Simulation summary

Crystal, Symmetry, System, Theory, Lower local-mode energy ħω_⊥ of bromine transverse to the path (frozen host) [meV], Higher vibrational energy ħω of Br perpendicular to the migration path (host atoms fixed) [meV]
Ni, Fm-3m, "diffusion of interstitial Br, ferromagnetic, at the highest saddle for diffusion in three dimensions, Br next to 4 Ni", RPBE, 35, 35